Relaxed structures from a DFT study of these cases:
- Cu on Ga's site with added H near the interface of amorphous SiO2 on amorphous InGaZnO4
- Cu on Ga's site near the interface of amorphous SiO2 on amorphous InGaZnO4

They can include metastable forms and reference structures, such as a clean host or a free molecule. Learned potentials proposed many of the starting structures, and made any amorphous part.

A periodic cell (CuGa19In20O150Si35Zn20, charge +2), relaxed in r2SCAN:
245
Lattice="11 0 0 0 11 0 0 0 26.3236" pbc="T T T"
Si 9.314 10.1 0.115
O 7.622 9.97 0.183
O 4.715 10.27 0.15
O 6.718 1.895 0.421
O 9.745 0.559 0.536
O 1.552 7.467 0.52
Zn 8.82 2.164 0.633
O 4.645 3.753 0.597
Zn 0.449 5.786 0.574
Ga 6.278 0.158 0.729
O 2.16 2.499 0.746
O 2.048 10.397 0.824
In 5.405 5.802 0.914
O 9.539 6.013 1.003
O 6.621 7.491 1.171
O 10.006 9.036 1.164
In 8.62 7.58 1.874
Ga 0.93 8.75 1.859
Zn 3.018 3.877 1.964
In 1.885 1.006 2.196
O 9.054 3.231 2.224
O 1.078 4.739 2.196
O 6.069 10.813 2.506
Zn 4.622 9.396 2.623
O 4.31 5.425 2.683
O 2.737 8.467 2.818
Ga 10.708 3.628 2.871
O 10.998 7.5 3.08
O 6.022 2.864 3.182
O 0.737 10.253 3.163
O 3.514 10.945 3.315
O 0.477 2.04 3.364
Zn 7.869 2.5 3.518
O 3.167 2.554 3.458
Zn 3.689 7.01 3.728
O 8.182 8.57 3.663
Ga 5.56 4.534 3.777
Zn 7.423 10.309 3.844
O 7.02 5.655 3.92
Zn 0.841 5.929 3.861
In 5.033 1.227 3.993
Ga 2.271 9.833 4.129
O 5.158 8.255 4.231
O 8.569 0.836 4.267
O 10.384 4.556 4.505
In 10.664 0.613 4.66
Zn 6.86 7.445 4.835
In 9.995 8.193 4.769
O 2.432 6.17 4.953
Ga 2.566 2.223 5.174
O 6.193 10.92 5.28
O 1.759 0.578 5.426
O 4.782 4.59 5.449
In 8.416 4.961 5.36
O 7.321 3.158 5.59
O 2.678 9.037 5.703
O 8.607 6.985 5.833
O 10.508 9.868 5.783
O 4.267 1.892 5.941
Zn 5.045 9.36 5.925
O 0.226 7.046 6.122
O 10.126 1.873 6.325
O 1.876 3.575 6.283
Zn 10.881 3.681 6.302
Ga 3.169 4.978 6.272
In 7.929 1.221 6.372
Ga 1.954 7.531 6.486
Ga 5.65 3.498 6.72
O 6.221 7.968 6.875
O 9.461 4.799 7.267
In 2.037 10.502 7.257
O 3.202 6.454 7.407
Ga 10.042 6.635 7.513
O 6.159 1.84 7.619
Zn 10.006 9.856 7.647
O 4.279 10.135 7.568
O 8.112 10.525 7.607
Ga 4.545 0.956 7.678
O 6.548 4.922 7.667
O 4.007 3.942 7.908
Ga 7.514 8.778 7.911
Zn 5.326 6.575 8
O 1.63 8.623 8.181
O 2.792 1.263 8.289
Zn 10.405 1.692 8.322
O 9.237 8.126 8.283
O 8.533 2.249 8.45
Ga 2.432 3.058 8.479
O 0.335 10.998 8.454
Ga 7.966 4.077 8.597
O 0.425 6.126 8.742
O 0.597 3.247 8.79
Ga 6.889 1.445 9.389
In 2.285 6.982 9.405
O 4.438 7.548 9.496
O 6.871 8.984 9.648
O 5.119 0.65 9.69
Ga 10.759 4.685 9.664
In 4.792 9.551 9.75
O 6.685 3.25 9.924
Zn 4.919 4.154 9.855
O 8.939 4.968 9.885
Zn 0.94 9.647 9.959
O 3.234 3.069 10.266
O 3.332 5.624 10.636
O 6.095 5.736 10.612
O 2.864 10.099 10.7
O 10.322 10.365 10.792
O 7.721 0.751 10.9
In 3.17 1.113 10.873
In 8.363 9.718 10.855
O 1.365 8.042 11.096
O 0.53 4.964 11.325
Cu 7.759 5.946 11.259
O 9.795 2.581 11.41
Ga 4.691 6.68 11.392
Zn 2.346 4.224 11.538
Ga 10.58 0.936 11.775
In 7.766 2.789 11.78
O 9.027 7.111 11.767
O 1.291 1.608 11.889
O 4.741 8.47 12.037
O 5.749 2.554 12.393
In 0.172 6.878 12.371
Zn 10.629 3.849 12.646
O 7.569 4.769 12.649
In 2.673 8.963 12.734
O 7.586 9.428 12.772
O 3.627 1.075 12.966
O 4.494 5.699 13.123
O 9.886 0.066 13.322
O 2.151 6.88 13.416
Si 5.106 1.505 13.499
O 2.38 4.153 13.472
Zn 8.511 7.859 13.55
Ga 5.742 9.17 13.521
O 5.953 0.113 13.604
Zn 7.907 0.23 13.592
O 10.405 8.421 13.638
O 10.293 5.471 13.685
O 1.336 10.247 13.725
In 1.893 1.937 13.936
O 8.198 2.132 13.945
In 5.87 4.228 13.92
Si 3.035 5.605 13.933
O 10.842 2.63 14.119
Si 10.8 9.919 14.102
O 6.638 7.761 14.402
O 4.057 9.236 14.486
O 5.033 2.494 14.757
Si 9.437 2.54 14.952
Si 9.762 5.442 15.212
O 8.645 6.642 15.375
O 9.071 4.017 15.514
O 6.351 5.29 15.535
O 3.363 5.623 15.511
Si 6.995 6.728 15.626
O 10.308 10.048 15.648
O 2.166 2.004 15.905
Si 4.035 9.688 16.073
O 9.658 1.538 16.186
O 0.014 5.676 16.177
O 5.351 10.606 16.249
O 2.715 10.503 16.497
O 7.856 10.742 16.485
Si 9.456 10.998 16.642
Si 3.554 5.099 17.044
Si 2.46 1 17.117
O 4.39 3.735 17.055
O 6.637 7.38 17.05
O 4.216 8.441 17.064
Si 6.474 0.179 17.247
O 6.286 1.783 17.381
O 2.064 4.91 17.665
Si 0.553 5.49 17.681
Si 4.947 2.525 17.948
Si 5.238 7.489 17.881
O 3.764 1.416 17.997
O 4.424 6.104 17.974
O 1.213 0.997 18.135
O 9.921 10.751 18.155
O 0.547 6.979 18.315
O 10.557 4.523 18.515
O 6.399 10.535 18.728
Si 10.906 0.712 19.022
O 10.039 2.049 19.304
O 5.706 8.075 19.321
O 5.334 3.087 19.421
O 2.577 8.072 19.641
Si 10.317 3.556 19.79
Si 1.122 7.365 19.762
Si 5.823 9.599 19.909
O 4.298 9.95 20.342
O 0.34 0.021 20.401
O 3.107 4.029 20.42
O 0.133 8.393 20.521
O 1.288 6.01 20.618
O 0.644 3.483 20.701
Si 4.685 3.856 20.671
O 9.098 4.105 20.729
O 5.264 5.361 20.876
Si 3.306 8.805 20.899
Si 1.757 4.554 21.107
Si 0.596 9.73 21.326
O 6.686 9.76 21.26
O 4.05 7.652 21.779
O 2.152 9.552 21.75
O 4.93 3.017 22.031
Si 5.018 6.396 22.093
Si 8.806 3.956 22.311
O 6.484 6.952 22.453
O 7.51 3.042 22.571
O 1.93 4.664 22.705
O 10.776 9.892 22.686
Si 6.7 10.362 22.783
O 6.026 0.831 22.858
O 8.902 8.05 22.884
Si 6.072 2.426 23.001
O 10.139 3.394 23.033
O 8.547 5.403 23.078
O 8.274 10.607 23.122
Si 7.859 6.886 23.25
O 4.381 5.546 23.352
Si 9.413 9.51 23.412
Si 2.93 5.03 23.902
O 6.021 9.382 23.858
O 5.737 2.862 24.535
Si 10.569 3.408 24.596
O 2.354 6.315 24.73
O 0.738 2.324 24.844
O 2.975 3.675 24.814
O 7.581 6.937 24.864
O 9.719 9.498 24.995
O 2.828 9.066 25.087
O 2.99 0.897 25.168
O 10.9 4.905 25.186
Si 2.249 2.35 25.445
O 9.14 3.147 25.364
In 8.705 5.255 25.621
In 6.172 8.446 25.634
Si 2.748 7.548 25.701
Si 3.128 10.444 25.922
Si 5.937 3.207 26.096
O 4.304 7.266 26.183
O 6.873 4.545 26.31

A periodic cell (CuGa19In20O150Si35Zn20, charge +2), relaxed in r2SCAN:
245
Lattice="11 0 0 0 11 0 0 0 26.3236" pbc="T T T"
Si 9.319 10.097 0.107
O 7.625 9.963 0.172
O 4.707 10.262 0.189
O 6.713 1.889 0.413
O 9.739 0.555 0.544
O 1.556 7.455 0.53
Zn 8.817 2.161 0.645
O 4.644 3.749 0.603
Zn 0.454 5.776 0.581
Ga 6.286 0.151 0.733
O 2.159 2.488 0.757
O 2.037 10.386 0.835
In 5.414 5.796 0.927
O 9.544 6.004 1.015
O 6.63 7.486 1.18
O 10.013 9.03 1.153
In 8.633 7.579 1.881
Ga 0.938 8.75 1.862
Zn 3.028 3.867 1.972
In 1.893 0.999 2.211
O 9.065 3.22 2.239
O 1.088 4.731 2.202
O 6.093 10.813 2.514
Zn 4.637 9.395 2.614
O 4.325 5.415 2.696
O 2.745 8.46 2.82
Ga 10.72 3.619 2.882
O 0.004 7.499 3.084
O 6.043 2.855 3.195
O 0.749 10.248 3.179
O 3.528 10.94 3.318
O 0.492 2.035 3.383
Zn 7.888 2.487 3.54
O 3.187 2.55 3.473
Zn 3.706 7.007 3.728
O 8.196 8.561 3.676
Ga 5.578 4.524 3.789
O 7.037 5.647 3.933
Zn 0.853 5.927 3.86
Zn 7.438 10.301 3.858
In 5.05 1.218 4.002
Ga 2.289 9.821 4.131
O 5.169 8.256 4.223
O 8.586 0.824 4.29
O 10.399 4.554 4.514
In 10.682 0.604 4.68
Zn 6.867 7.436 4.84
In 10.008 8.184 4.783
O 2.447 6.164 4.952
Ga 2.594 2.218 5.19
O 6.205 10.912 5.293
O 1.785 0.576 5.443
In 8.43 4.957 5.372
O 4.803 4.582 5.462
O 7.339 3.148 5.61
O 2.709 9.03 5.707
O 10.54 9.854 5.796
O 8.628 6.981 5.862
Zn 5.055 9.351 5.927
O 4.297 1.886 5.964
O 0.243 7.033 6.132
O 10.139 1.873 6.335
O 1.899 3.567 6.3
Zn 10.902 3.68 6.307
Ga 3.187 4.975 6.272
In 7.937 1.21 6.395
Ga 1.97 7.525 6.482
Ga 5.669 3.483 6.736
O 6.226 7.95 6.867
O 9.468 4.777 7.276
In 2.087 10.498 7.263
O 3.209 6.446 7.41
Ga 10.05 6.621 7.519
O 4.306 10.133 7.587
O 8.139 10.498 7.597
Ga 4.596 0.948 7.705
O 6.196 1.839 7.665
O 6.564 4.905 7.691
Zn 10.037 9.846 7.661
O 4.029 3.941 7.918
Ga 7.531 8.758 7.888
Zn 5.334 6.57 8.012
O 1.641 8.618 8.179
O 2.844 1.26 8.334
Zn 10.438 1.688 8.313
O 9.254 8.117 8.31
O 0.38 0.004 8.44
O 8.563 2.208 8.495
Ga 2.452 3.062 8.485
Ga 7.995 4.054 8.597
O 0.618 3.239 8.797
O 0.415 6.107 8.758
In 2.276 6.967 9.399
Ga 6.956 1.409 9.479
O 4.431 7.554 9.494
O 6.889 8.936 9.631
O 5.189 0.623 9.735
Ga 10.756 4.657 9.693
Zn 4.945 4.141 9.844
In 4.827 9.538 9.783
O 6.713 3.229 9.944
O 8.934 4.926 9.922
Zn 0.979 9.646 9.938
O 3.252 3.078 10.277
O 3.337 5.63 10.621
O 6.077 5.74 10.597
O 2.881 10.092 10.706
O 10.329 10.33 10.715
In 3.169 1.112 10.834
In 8.453 9.494 10.839
O 7.841 0.715 11.004
O 1.365 8.054 11.091
Cu 7.719 6.064 11.216
O 0.565 4.989 11.321
O 9.856 2.657 11.397
Ga 4.677 6.695 11.382
Ga 10.516 0.941 11.648
Zn 2.402 4.235 11.563
O 9.012 7.255 11.704
O 1.264 1.518 11.834
In 7.842 2.98 11.767
O 4.747 8.484 12.037
In 0.151 6.893 12.346
O 5.794 2.604 12.381
Zn 10.839 3.832 12.703
O 7.537 4.926 12.654
In 2.668 8.974 12.728
O 7.56 9.421 12.734
O 3.64 1.118 12.922
O 4.451 5.738 13.116
O 9.875 0.084 13.228
Zn 7.873 0.326 13.208
O 2.123 6.953 13.434
Si 5.116 1.546 13.465
O 2.293 4.232 13.469
Ga 5.737 9.212 13.524
O 5.947 0.145 13.562
Zn 8.504 7.891 13.574
O 10.412 8.454 13.611
O 10.283 5.485 13.654
O 8.203 2.164 13.847
O 1.315 10.316 13.758
In 1.789 1.601 13.911
In 5.844 4.289 13.894
Si 2.986 5.649 13.932
O 10.857 2.58 14.145
Si 10.749 9.961 14.068
O 6.631 7.822 14.439
O 4.034 9.284 14.473
O 5.064 2.531 14.728
Si 9.408 2.532 14.906
Si 9.746 5.444 15.177
O 8.637 6.656 15.347
O 9.043 4.019 15.446
O 6.33 5.326 15.523
O 3.344 5.665 15.507
Si 6.988 6.755 15.634
O 10.238 10.088 15.598
O 2.241 1.954 15.822
Si 4.021 9.696 16.074
O 9.549 1.548 16.164
O 10.982 5.654 16.169
O 5.317 10.638 16.249
O 2.692 10.48 16.539
Si 9.399 0.007 16.636
O 7.816 10.697 16.584
O 4.377 3.75 17.029
Si 3.537 5.115 17.029
O 4.231 8.43 17.033
Si 2.465 1.008 17.097
O 6.649 7.369 17.08
Si 6.431 0.191 17.275
O 6.272 1.801 17.381
O 2.048 4.907 17.648
Si 0.531 5.47 17.67
Si 4.933 2.55 17.937
Si 5.233 7.487 17.884
O 3.752 1.437 17.991
O 4.407 6.108 17.975
O 1.193 1.087 18.078
O 9.954 10.754 18.119
O 0.514 6.956 18.313
O 10.551 4.491 18.51
O 6.297 10.575 18.765
Si 10.922 0.722 18.99
O 10.026 2.027 19.324
O 5.671 8.088 19.327
O 5.31 3.117 19.408
O 2.537 8.039 19.66
Si 10.314 3.537 19.797
Si 1.072 7.348 19.765
Si 5.76 9.607 19.933
O 0.414 0.005 20.338
O 3.1 4.082 20.426
O 4.233 9.93 20.379
O 0.081 8.393 20.5
O 1.214 6.003 20.641
O 0.646 3.465 20.702
Si 4.675 3.875 20.67
O 9.097 4.096 20.734
O 5.285 5.365 20.89
Si 3.258 8.767 20.925
Si 1.734 4.559 21.119
Si 0.565 9.725 21.3
O 6.63 9.761 21.281
O 4.023 7.624 21.796
O 2.096 9.489 21.785
O 4.915 3.018 22.021
Si 5.013 6.388 22.112
Si 8.796 3.948 22.314
O 6.468 6.963 22.485
O 7.497 3.035 22.568
O 10.702 9.951 22.623
O 1.916 4.661 22.717
Si 6.645 10.36 22.805
O 5.985 0.835 22.872
O 8.893 8.053 22.887
Si 6.053 2.431 23
O 10.127 3.386 23.041
O 8.537 5.4 23.074
O 8.215 10.598 23.157
Si 7.857 6.883 23.258
O 4.377 5.524 23.362
Si 9.383 9.524 23.405
Si 2.923 5.016 23.912
O 5.956 9.388 23.882
O 5.727 2.877 24.532
Si 10.563 3.399 24.603
O 2.357 6.304 24.742
O 2.966 3.661 24.822
O 0.731 2.312 24.855
O 7.594 6.937 24.874
O 9.735 9.517 24.98
O 2.831 9.056 25.103
O 2.986 0.884 25.183
O 10.899 4.896 25.192
O 9.134 3.141 25.373
Si 2.242 2.337 25.457
In 8.708 5.25 25.632
In 6.173 8.435 25.642
Si 2.753 7.536 25.713
Si 3.126 10.433 25.94
Si 5.933 3.204 26.096
O 4.308 7.254 26.195
O 6.875 4.539 26.317

A periodic cell (CuGa19In20O150Si35Zn20, charge +1, net moment 1 μB), relaxed in r2SCAN:
245
Lattice="11 0 0 0 11 0 0 0 26.3236" pbc="T T T"
O 6.88 4.545 0
Si 9.331 10.087 0.117
O 4.748 10.283 0.107
O 7.636 9.959 0.186
O 6.726 1.891 0.407
O 9.764 0.553 0.496
O 1.56 7.466 0.52
Zn 8.846 2.159 0.613
O 4.648 3.745 0.588
Zn 0.45 5.783 0.598
Ga 6.298 0.154 0.736
O 2.168 2.491 0.744
O 2.095 10.404 0.824
In 5.405 5.797 0.928
O 9.54 6.027 0.995
O 6.609 7.495 1.176
O 10.02 9.031 1.174
In 8.614 7.587 1.862
Ga 0.953 8.722 1.887
Zn 3.028 3.861 1.978
In 1.921 0.988 2.207
O 9.09 3.23 2.203
O 1.099 4.725 2.204
O 6.093 10.79 2.507
O 4.329 5.397 2.698
Zn 4.659 9.366 2.67
O 2.764 8.442 2.831
Ga 10.739 3.597 2.874
O 0.04 7.459 3.08
O 6.052 2.829 3.193
O 0.772 10.231 3.156
O 3.546 10.925 3.33
O 0.505 2.01 3.369
O 3.191 2.539 3.474
Zn 7.904 2.459 3.472
O 8.205 8.542 3.661
Ga 5.586 4.498 3.787
Zn 3.715 6.989 3.757
Zn 7.46 10.288 3.849
O 7.046 5.615 3.906
Zn 0.873 5.896 3.901
In 5.069 1.197 4.02
Ga 2.295 9.816 4.146
O 8.598 0.822 4.249
O 5.184 8.227 4.249
O 10.427 4.51 4.519
In 10.68 0.589 4.672
Zn 6.894 7.408 4.83
In 10.018 8.14 4.76
O 2.478 6.12 4.982
Ga 2.598 2.179 5.189
In 8.455 4.92 5.334
O 6.235 10.902 5.298
O 1.787 0.537 5.43
O 4.815 4.551 5.465
O 7.336 3.144 5.634
O 2.727 9.001 5.707
O 10.548 9.817 5.746
O 8.659 6.929 5.826
Zn 5.102 9.345 5.944
O 4.293 1.844 5.962
O 0.285 7.007 6.114
O 10.117 1.823 6.34
O 1.893 3.523 6.318
Zn 10.882 3.613 6.336
Ga 3.204 4.932 6.296
In 7.939 1.19 6.377
Ga 2.004 7.502 6.52
Ga 5.689 3.47 6.742
O 6.274 7.96 6.879
O 9.466 4.749 7.271
In 2.11 10.449 7.264
O 3.29 6.425 7.429
Ga 10.093 6.574 7.489
Zn 10.068 9.791 7.613
O 4.335 10.095 7.619
O 8.186 10.485 7.582
Ga 4.597 0.92 7.728
O 6.19 1.832 7.665
O 6.54 4.918 7.725
O 3.998 3.883 7.9
Zn 5.341 6.581 7.941
Ga 7.57 8.758 7.916
O 1.731 8.547 8.192
O 2.833 1.22 8.31
Zn 10.395 1.597 8.341
O 9.287 8.064 8.264
Ga 2.388 3.002 8.429
O 0.401 10.932 8.388
O 8.535 2.227 8.538
Ga 7.999 4.064 8.59
O 0.502 6.048 8.716
O 0.561 3.186 8.792
In 2.372 6.922 9.436
Ga 6.925 1.472 9.492
O 4.619 7.468 9.588
O 5.176 0.638 9.734
Ga 10.796 4.646 9.698
O 6.962 8.976 9.666
Zn 4.829 4.052 9.809
In 4.873 9.522 9.813
O 6.636 3.321 9.938
O 8.961 4.996 9.885
Zn 0.975 9.667 9.968
O 3.137 3.05 10.242
O 3.541 5.524 10.626
O 2.91 10.101 10.712
O 10.376 10.527 10.719
Cu 8.125 6.443 10.805
In 3.124 1.114 10.859
In 8.502 9.686 10.872
O 7.779 0.816 11.037
O 1.471 8.044 11.075
O 6.42 5.699 11.242
O 0.599 5.061 11.314
O 9.761 2.784 11.424
Ga 4.756 6.686 11.489
O 9.268 7.649 11.486
Zn 2.396 4.231 11.581
Ga 10.495 1.093 11.705
In 7.718 3.003 11.796
O 1.244 1.672 11.879
O 4.757 8.501 12.053
In 0.178 6.991 12.337
O 5.69 2.621 12.417
O 7.061 5.061 12.432
Zn 10.791 3.931 12.703
In 2.692 9.04 12.743
O 7.551 9.477 12.734
O 3.581 1.072 12.938
O 4.397 5.793 13.194
O 9.857 0.159 13.259
Zn 7.841 0.399 13.258
Si 5.046 1.538 13.493
O 2.263 4.286 13.495
O 2.078 7.018 13.491
Zn 8.535 7.994 13.537
Ga 5.767 9.244 13.522
O 5.92 0.169 13.588
O 10.139 5.607 13.593
O 10.426 8.512 13.675
O 1.315 10.377 13.731
O 8.152 2.286 13.867
In 1.776 1.703 13.955
In 5.621 4.22 14.033
Si 2.926 5.711 13.974
O 10.818 2.664 14.138
Si 10.757 10.039 14.076
O 6.639 7.805 14.379
O 4.044 9.29 14.48
O 4.898 2.45 14.798
Si 9.382 2.624 14.909
Si 9.733 5.538 15.168
O 8.644 6.743 15.412
O 9.052 4.113 15.466
O 6.401 5.315 15.485
O 3.314 5.695 15.544
Si 6.984 6.775 15.6
O 10.293 10.19 15.622
O 2.064 2.015 15.896
O 0.024 5.712 16.11
Si 4.006 9.727 16.07
O 9.51 1.633 16.168
O 5.325 10.628 16.268
O 2.685 10.542 16.494
O 7.822 10.739 16.545
Si 9.399 0.087 16.628
O 4.376 3.799 17.039
O 6.582 7.405 17.026
Si 2.425 1.045 17.107
Si 3.513 5.145 17.063
O 4.163 8.467 17.051
Si 6.443 0.218 17.258
O 6.268 1.826 17.36
Si 0.518 5.518 17.635
O 2.024 4.923 17.674
Si 4.926 2.568 17.915
Si 5.198 7.528 17.867
O 3.742 1.469 17.965
O 4.376 6.149 18
O 9.913 10.82 18.125
O 1.224 1.031 18.184
O 0.523 7.004 18.282
O 10.508 4.565 18.473
O 6.342 10.614 18.759
Si 10.891 0.752 19.021
O 10.019 2.091 19.297
O 5.678 8.127 19.3
O 5.316 3.12 19.394
O 2.552 8.108 19.617
Si 1.1 7.392 19.729
Si 10.297 3.602 19.76
Si 5.791 9.64 19.914
O 0.28 0.044 20.41
O 3.104 4.055 20.429
O 4.269 9.976 20.367
O 0.102 8.414 20.485
O 1.283 6.047 20.598
O 0.633 3.532 20.655
Si 4.685 3.874 20.66
O 9.091 4.147 20.721
O 5.266 5.378 20.864
Si 3.275 8.819 20.891
Si 1.746 4.589 21.092
Si 0.557 9.743 21.31
O 6.666 9.777 21.261
O 2.113 9.557 21.737
O 4.021 7.656 21.758
O 4.948 3.025 22.011
Si 4.997 6.408 22.082
Si 8.807 3.968 22.303
O 7.526 3.029 22.549
O 6.459 6.963 22.457
O 1.901 4.689 22.693
O 10.751 9.88 22.68
Si 6.687 10.365 22.791
O 6.021 0.838 22.872
O 8.88 8.043 22.878
Si 6.081 2.436 22.993
O 10.15 3.421 23.018
O 8.52 5.404 23.077
O 8.261 10.6 23.138
O 4.357 5.547 23.329
Si 7.834 6.886 23.255
Si 9.396 9.497 23.419
Si 2.907 5.04 23.892
O 6.008 9.375 23.853
O 5.754 2.891 24.522
Si 10.569 3.42 24.588
O 2.347 6.331 24.716
O 0.735 2.329 24.839
O 2.962 3.684 24.801
O 7.563 6.935 24.867
O 9.716 9.462 24.997
O 2.841 9.07 25.083
O 2.994 0.905 25.151
O 10.907 4.908 25.194
O 9.131 3.152 25.335
Si 2.246 2.353 25.444
In 8.707 5.256 25.625
In 6.159 8.455 25.642
Si 2.751 7.553 25.7
Si 3.153 10.454 25.911
Si 5.946 3.208 26.093
O 4.304 7.254 26.178

A periodic cell (CuGa19In20O150Si35Zn20, charge +1, net moment 1 μB), relaxed in r2SCAN:
245
Lattice="11 0 0 0 11 0 0 0 26.3236" pbc="T T T"
Si 9.321 10.105 0.104
O 4.746 10.308 0.093
O 7.627 9.981 0.184
O 6.723 1.914 0.423
O 9.76 0.575 0.457
O 1.555 7.497 0.517
Zn 8.85 2.178 0.609
O 4.641 3.772 0.584
Zn 0.457 5.808 0.563
Ga 6.289 0.175 0.737
O 2.171 2.523 0.735
O 2.094 10.432 0.833
In 5.401 5.817 0.929
O 9.552 6.062 0.973
O 6.615 7.506 1.167
O 10.014 9.064 1.173
In 8.62 7.601 1.865
Ga 0.938 8.755 1.882
Zn 3.026 3.892 1.982
In 1.935 1.028 2.205
O 9.08 3.303 2.162
O 1.104 4.771 2.18
O 6.083 10.808 2.507
O 4.328 5.429 2.707
Zn 4.662 9.391 2.689
Ga 10.731 3.649 2.842
O 2.761 8.472 2.826
O 0.016 7.513 3.09
O 6.015 2.868 3.185
O 0.752 10.249 3.177
O 0.474 2.043 3.299
O 3.546 10.954 3.344
Zn 7.882 2.557 3.434
O 3.161 2.56 3.472
O 8.179 8.562 3.647
Ga 5.589 4.539 3.802
Zn 3.701 7.017 3.762
Zn 7.497 10.334 3.819
O 7.048 5.658 3.917
Zn 0.869 5.948 3.868
In 5.079 1.22 4.041
Ga 2.293 9.842 4.136
O 8.578 0.914 4.182
O 5.165 8.254 4.278
O 10.432 4.576 4.484
In 10.661 0.643 4.622
Zn 6.891 7.446 4.845
In 9.995 8.22 4.766
O 2.452 6.153 4.98
Ga 2.581 2.194 5.193
O 6.287 10.92 5.29
O 1.73 0.563 5.431
In 8.469 4.968 5.354
O 4.822 4.573 5.483
O 7.351 3.205 5.588
O 2.642 9.042 5.712
O 8.656 6.974 5.842
O 10.126 9.98 5.752
Zn 5.133 9.382 5.949
O 4.251 1.819 5.954
O 0.254 7.14 6.13
In 7.983 1.239 6.313
O 10.156 1.914 6.264
O 1.916 3.563 6.316
Zn 10.914 3.708 6.291
Ga 3.207 4.97 6.29
Ga 1.99 7.534 6.533
Ga 5.732 3.526 6.763
O 6.278 8.002 6.919
O 9.514 4.812 7.28
In 2.12 10.508 7.277
O 3.254 6.449 7.426
Ga 10.037 6.675 7.481
O 6.218 1.856 7.561
O 4.305 10.121 7.568
Ga 4.626 0.94 7.729
Zn 9.974 9.941 7.674
O 6.586 4.933 7.76
O 7.992 10.681 7.847
O 4.063 3.927 7.937
Zn 5.368 6.585 7.993
Ga 7.515 8.834 8.002
O 1.72 8.621 8.22
Zn 10.494 1.715 8.263
O 9.257 8.196 8.255
O 0.39 0.005 8.379
O 2.857 1.265 8.355
O 8.629 2.244 8.42
Ga 2.478 3.066 8.477
Ga 8.008 4.026 8.642
O 0.446 6.178 8.729
O 0.657 3.262 8.814
Ga 7.113 1.224 9.261
In 2.333 6.991 9.439
O 5.237 0.601 9.633
Ga 10.824 4.718 9.642
O 4.56 7.467 9.571
O 6.916 8.92 9.745
In 4.861 9.515 9.8
O 6.742 3.095 9.867
Zn 4.989 3.933 9.88
O 9 4.945 9.905
Zn 0.975 9.656 9.955
O 3.246 3.08 10.302
O 3.282 5.656 10.716
O 2.929 10.096 10.694
In 3.122 1.11 10.827
O 10.38 10.404 10.76
O 7.796 0.638 10.914
O 6.038 5.423 10.985
In 8.483 9.564 10.954
O 1.444 8.081 11.14
O 0.529 5.02 11.335
Cu 8.36 6.017 11.333
O 9.709 2.623 11.442
Ga 4.655 6.651 11.467
Zn 2.338 4.222 11.587
O 9.23 7.566 11.608
Ga 10.516 0.973 11.722
In 7.664 2.649 11.732
O 1.243 1.646 11.858
O 6.976 4.948 12.032
O 4.749 8.448 12.071
O 5.683 2.563 12.446
In 0.21 6.955 12.385
Zn 10.656 3.859 12.629
In 2.691 9.023 12.744
O 3.571 1.018 12.917
O 7.59 9.435 12.87
O 4.412 5.717 13.212
O 9.889 0.089 13.318
Si 5.025 1.453 13.506
O 2.304 4.186 13.524
O 2.09 6.935 13.513
Ga 5.762 9.159 13.536
O 5.917 0.104 13.589
Zn 7.887 0.258 13.581
O 10.079 5.55 13.585
Zn 8.586 7.961 13.652
O 10.483 8.453 13.763
O 1.355 10.348 13.755
In 1.81 1.798 13.936
O 8.149 2.188 13.924
In 5.594 4.127 14.006
Si 2.943 5.634 13.992
O 10.814 2.661 14.122
Si 10.818 9.989 14.132
O 6.609 7.713 14.405
O 4.047 9.237 14.492
O 4.86 2.37 14.805
Si 9.401 2.581 14.927
Si 9.729 5.48 15.176
O 6.478 5.19 15.408
O 8.647 6.693 15.435
O 9.055 4.059 15.496
O 3.329 5.637 15.564
Si 6.978 6.674 15.598
O 10.344 10.147 15.68
O 2.042 1.955 15.905
O 0.036 5.669 16.09
Si 4.019 9.675 16.078
O 9.58 1.602 16.19
O 5.339 10.583 16.262
O 2.7 10.482 16.518
O 7.842 10.747 16.47
Si 9.43 0.06 16.647
O 6.572 7.243 17.044
Si 2.415 0.986 17.111
O 4.384 3.756 17.053
Si 3.501 5.09 17.085
O 4.203 8.414 17.051
Si 6.462 0.181 17.238
O 6.264 1.784 17.37
Si 0.516 5.493 17.624
O 2.007 4.862 17.677
Si 4.918 2.519 17.931
Si 5.2 7.456 17.884
O 3.73 1.426 17.971
O 4.339 6.101 18.038
O 1.211 0.953 18.187
O 0.543 6.989 18.247
O 9.866 10.802 18.169
O 10.485 4.571 18.47
O 6.411 10.545 18.724
Si 10.875 0.734 19.039
O 10.029 2.091 19.286
O 5.707 8.079 19.298
O 5.304 3.072 19.411
O 2.565 8.113 19.574
Si 1.117 7.391 19.693
Si 10.286 3.603 19.757
Si 5.826 9.602 19.893
O 4.299 9.96 20.314
O 0.248 0.048 20.442
O 3.098 4.031 20.436
O 0.121 8.416 20.45
O 1.308 6.052 20.566
O 0.622 3.548 20.652
Si 4.678 3.848 20.668
O 9.074 4.137 20.713
Si 3.292 8.819 20.848
O 5.263 5.352 20.857
Si 1.745 4.596 21.085
O 6.681 9.765 21.247
Si 0.569 9.73 21.304
O 4.026 7.65 21.718
O 2.136 9.566 21.694
O 4.938 3.011 22.027
Si 4.997 6.402 22.06
Si 8.798 3.967 22.298
O 6.458 6.959 22.429
O 7.518 3.027 22.55
O 1.89 4.72 22.686
O 10.787 9.822 22.692
Si 6.712 10.361 22.774
O 6.038 0.83 22.869
O 8.877 8.034 22.865
Si 6.081 2.427 23.002
O 10.146 3.423 23.007
O 8.512 5.403 23.066
O 8.292 10.599 23.097
Si 7.824 6.884 23.243
O 4.35 5.562 23.316
Si 9.407 9.481 23.409
O 6.043 9.368 23.839
Si 2.9 5.063 23.886
O 5.752 2.882 24.53
Si 10.564 3.435 24.578
O 2.348 6.354 24.717
O 0.732 2.349 24.833
O 2.958 3.704 24.787
O 7.549 6.936 24.853
O 9.696 9.454 24.992
O 2.986 0.926 25.148
O 2.834 9.096 25.084
O 10.903 4.926 25.172
O 9.127 3.172 25.326
Si 2.243 2.377 25.437
In 8.702 5.271 25.624
In 6.165 8.469 25.641
Si 2.75 7.579 25.7
Si 3.148 10.479 25.913
Si 5.941 3.224 26.098
O 4.301 7.279 26.178
O 6.874 4.562 26.32
